Simulation summary

PBEsol on r²SCAN geometries gives Li on Ta's site in amorphous Cu50Ta50 (mean over sites) (remark: not checked against measurements; a learned potential made the glass; some hops end in hardly any well; only 1 site gave a value; sites were chosen for an easy hop of the host's atom) an E<sub>m</sub> (hop into adjacent Ta vacancy) of 0.07 eV.
DFT-r2SCAN predicts that substitutional Pd on the Ta site in amorphous TaC (average over sites) (remark: not checked against measurements; a learned potential made the glass; some hops end in hardly any well; sites were chosen for an easy hop of the host's atom) has an E<sub>m</sub> (hop into adjacent Ta vacancy) of 0.87 eV.